DFT results

orthorhombic ZnMgSeS in No. 33 by DFT (PBEsol) → static relative permittivity 8.3
MgCdS2 in I41/amd by r2SCAN meta-GGA → atomic volume 19.1 Å³/atom